HSE06 on r2SCAN geometries gives a Zn atom (bonded to 5 O; 2.78 Å from the defect) at interstitial H (charge +1; as a hydroxyl; nearest metals Zn at 2.4 Å, Zn at 2.5 Å, Zn at 2.6 Å, Zn at 2.8 Å and Zn at 2.8 Å) in amorphous Ga-Zn oxide (Ga:Zn = 1:5) (remark: such values missed their lab check; a learned potential made the glass) a ⁶⁷Zn quadrupole coupling constant (C_Q) of -27.1 MHz.
DFT-PBEsol gives ZrO₂ (polar orthorhombic Pca2₁) doped with In on 6.25% of the cation sublattice and charge-balanced by vacancies on 1.56% of O sites (clamped to the polar phase's (111) plane at +2% biaxial strain, in its own lowest orientation, one quasi-random Zr30In2O63 cell) (remark: not checked against measurements) a pseudocubic lattice parameter, shortest axis of 5.100 Å, an intermediate axis length of the pseudocubic unit cell of 5.111 Å and a long-axis lattice parameter of the pseudocubic cell of 5.309 Å.
RPBE//r2SCAN+rVV10 predicts that the etch step (*Si)2(*SiH)Si(OH) + HF(g) + HF(g) → (*Si)2(*SiH)SiF + HF(g) + H2O(g) (HF replacing OH, with a second HF as the proton's relay) on OH,H-co-terminated Si(100)-(2×1), one OH and one H per dimer, with same-side placement of every OH in the row (1.18 nm² cell) (remark: r2SCAN+rVV10 missed its lab check on barriers; a barrierless path may exist; a higher saddle may lie on the way; the saddle covers only a later part of the step; the surface is metastable, as it has a lower form) has an energy barrier from the adsorbed state of 0.78 eV and a max_(i<j) (Ej − Ei) along the reaction path, including desorption of 0.78 eV.
RPBE//rev-vdW-DF2 gives the reaction cyclo[CCHCHCHCH]* → cyclo[CCCHCHCH]* + H* on Mo/N-terminated β-Mo2N(001) an Ea from the adsorbed reactant of 0.56 eV.
DD-PBE0 on HSE06 geometries predicts that a titanium interstitial (Tiᵢ) in Ge (at the measured lattice, charge +2, spin 1, about C3v symmetry) has an integrated spin density summed over all Ge sites of 0.66 electrons and an integrated spin density summed over all Ti sites of 1.34 electrons.
CCSD(T) with measured sublimation enthalpies gives the reaction Pt(CH3)2(cod)(g) + 2 HCHO(g) → Pt(s) + 5 C2H2(g) + 2 CO(g) + 6 H2(g) (cod: 1,5-cyclooctadiene) a ΔH(298 K) of reaction of 10.55 eV.
r2SCAN+rVV10 gives ZrO₂ (polar orthorhombic Pca2₁) doped with Nd on 6.25% of the cation sublattice and charge-balanced by vacancies on 1.56% of O sites ((001) film at -2% biaxial strain, one quasi-random Zr30Nd2O63 cell, single domain, axis 1 the long one and 3 along the polarization as counted from fluorite) (remark: not checked against measurements) an effective piezoelectric coefficient d33,f of a clamped film along the film normal of -3.53 pm/V.
LC-ωPBE-D3(BJ)/SMD//B3LYP-D4 predicts that Si-Si scission by F⁻(aq) (Si model cluster: Si(OH)₃-SiH₂F) (3 further explicit waters, etchant at 1 mol/L, associative path) (remark: this method missed its lab check; the change with temperature is unreliable) has a decadic logarithm of the Eyring–Polanyi rate per bond in s⁻¹ at 80 °C with etchant at 1 mol dm⁻³ of 0.9.